First-principles data

Ti4Co2AgIn4 (P2/m), -1.2% biaxial strain in the (001) plane / PBEsol / computed band gap Eg 0.00 eV
tetragonal Ba4Ga (I4/m) / HSE06 / computed band gap Eg 0.00 eV